Calculated properties

We ran GGA-PBEsol on a (110)-oriented surface of AgHS (Ama2) (6.5 Å thin film) and found that its ionization potential is 5.4 eV.

When the (010) surface of Na3LiWO5 (P-1) (11.4 Å film) is calculated with GAM, the ionization potential is 4.2 eV.

We ran HSE on a (100)-oriented surface of anti-Ruddlesden-Popper Na4OI2 (4.6 Å thin film) and found that its ionization potential is 5.3 eV.

When a (110)-oriented surface of InAl2As3 (Cmc21) (12.3 Å thin film) is calculated with SCAN+rVV10, the ionization potential is 5.5 eV.

We ran r²SCAN on the (100) surface of CsSbF4 (C2) (15.1 Å film) and found that its ionization potential is 7.0 eV.

When the (010) surface of Cd3SSeTe (Cc) (7.5 Å film) is calculated with EV93, the ionization potential is 5.2 eV.

We ran r²SCAN on a (010)-oriented surface of Ga2AlB2P5 (Cm) (3.5 Å thin film) and found that its ionization potential is 5.8 eV.

We ran DFT-LDA on a (010) surface slab of LuYO4 (approximately 7 Å thick, indexed in the ordered unit cell, with La on the outermost Lu sites) and found that its ionization potential is 4.2 eV.